Calculated properties

1. SiHCl2 adsorbed on Si-terminated C54-TiSi2(111) precovered with 3.9 (Cp) per nm², 1.82 nm² cell: rev-vdW-DF2 (remark: the layer has a lower arrangement that the search missed) shortest Si–Ti bond length between adsorbate and surface 2.57 Å, shortest bond between an Si atom of the adsorbate and an Si atom of the surface 2.92 Å, longest Cl–Si bond in the adsorbed species 2.18 Å, intra-adsorbate Si–H bond length 1.49 Å